Simulation summary

Crystal	Space group	Theory	Remark	Result
Mg4Rh5V	#123	r2SCAN	-	states at the Fermi level 0.52 per eV per atom
F5Pd2Tl	#74	r2SCAN shifted to the HSE06 gap	-	refractive index at 589 nm (along a) 1.90; refractive index at 589 nm (along b) 1.99; refractive index at 589 nm (along c) 1.98
Rb3K2IrO6	C2/m	r2SCAN	-	resistivity times mean free path along worst axis 325 ×10⁻¹⁶ Ω m²; spin polarisation of current 100 %
La2P3Pt6	#141	r2SCAN	-	mean Bader basin volume (La) 19.1 Å³; mean Bader basin volume (Pt) 19.9 Å³; mean Bader basin volume (P) 14.2 Å³
Ca2MgGaN	P4/mmm	r2SCAN	metallic, and in good metals electrons carry most of the heat	bulk over shear modulus 1.40; longitudinal sound speed 6.20 km/s; transverse sound speed 3.75 km/s; mean sound speed 4.15 km/s; Debye temperature 453 K; minimum lattice thermal conductivity 1.0 W/(m K)
Cu2HgO8Ra2Tl2	#107	r2SCAN	-	electron density of states mass 1.8 m_e; effective density of conduction states at 300 K 6.2e+19 per cm³; distance to the next conduction band of its spin 0.16 eV; hole mass 2.6 m_e; hole density of states mass 3.7 m_e; effective density of valence states at 300 K 1.8e+20 per cm³
O25Ta9V	#82	r2SCAN shifted to the HSE06 gap	-	refractive index at long wavelengths 2.10; electronic permittivity 4.40; refractive index at 589 nm 2.16; birefringence at long wavelengths 0.081; birefringence at 589 nm 0.091; Abbe number 25
CsMoRbS2Se	#12	r2SCAN+rVV10	-	electrons per atom (filled shells, Se 4p) 4.8; band centre from the valence band top (filled shells, Se 4p) -2.80 eV; electrons per atom (filled shells, S 3p) 4.7; band centre from the valence band top (filled shells, S 3p) -3.73 eV
Tl4Sb2O5	Cm	r2SCAN	-	formation energy -1.0 eV/atom
CInNbTa	#164	r2SCAN	-	nearest neighbours (Ta–C) 2.18 Å; nearest neighbours (Nb–C) 2.19 Å; nearest neighbours (Nb–In) 3.03 Å
Se2Te	#4	r2SCAN+rVV10	-	formation energy 0.0 eV/atom
InY	#63	r2SCAN	-	formation energy -0.6 eV/atom
BaMgGeSe4	P21/m	HSE06	-	computed least direct gap 2.14 eV; computed band gap with spin-orbit coupling 2.04 eV
BCrTa	#62	r2SCAN	-	shear modulus 194 GPa; Young's modulus 476 GPa; Poisson ratio 0.23; density 11.9 g/cm³; hydrostatic bulk modulus 292 GPa; universal anisotropy index 0.22
Cs2Cu2NpTe4	#12	r2SCAN+rVV10	-	energy above hull 0.0 meV/atom; cohesive energy 3.68 eV/atom; density 6.39 g/cm³; formation energy with spin-orbit coupling -0.923 eV/atom
CoHf2	#12	r2SCAN	-	plasma frequency 3.11 eV; rms Fermi velocity 3.08 ×10⁵ m/s; resistivity times mean free path 16.3 ×10⁻¹⁶ Ω m²; lowest plasma frequency 2.30 eV; highest plasma frequency 4.11 eV; resistivity times mean free path along best axis 9.88 ×10⁻¹⁶ Ω m²